Computed values

r2SCAN+rVV10 gives RuNbI6 (space group F222) a computed E_g of 0.00 eV.
r2SCAN predicts that VW2Mo (space group Fm-3m) has an enthalpy of formation of -0.09 eV per atom.
r2SCAN+rVV10 gives HfMoO4(TeO3) (space group P3) an enthalpy of formation of -2.29 eV per atom.
r2SCAN+rVV10 gives TlCdCl3 (space group Pm-3m) a bulk modulus B_0 of 41 GPa.
r2SCAN gives Na2BaVSe4 (space group P-421c) a density of 4.29 g/cc, an energy relative to the most stable decomposition products of 20 meV atom⁻¹, an atomisation energy per atom of 3.78 eV per atom and a density of states at the Fermi energy of 0.13 per eV per atom.
r2SCAN gives CaAlSiN3 (space group P21) an enthalpy of formation of -1.53 eV per atom.
PBEsol gives RbAlMo2O8 (space group C2/m) a density of 3.38 g/cc.
PBE gives TiTa3Nb2Sn2 (space group Pmm2) an atomic volume of 18.7 Å3/atom.